First-principles data

Calculations on the (1 0 4) facet of LaRuPtSi₂ in #129 with r²SCAN yield a surface energy of 1.60 J/m2.